Calculations on the ligand transfer F* + Hhfac → hfac* + HF, which hands hfac to a top Al atom (originally bonded to 5 F) on (11-20) surface of α-AlF3 (cell area 1.39 nm²) with r2SCAN+rVV10 (remark: not checked against measurements) yield an E_ads before reaction (negative = bound) of -1.89 eV, an energy of reaction between the separated reactants and the separated products of -1.33 eV and a reaction energy to the adsorbed products, referenced to the separated reactants, excluding desorption of -0.95 eV.